formula, space group, case, method, formation energy [eV per atom]
K2BaSbH, P4/mmm, -, HSEsol, -0.65
UCoSi, Pnma, no spin, r2SCAN, -0.41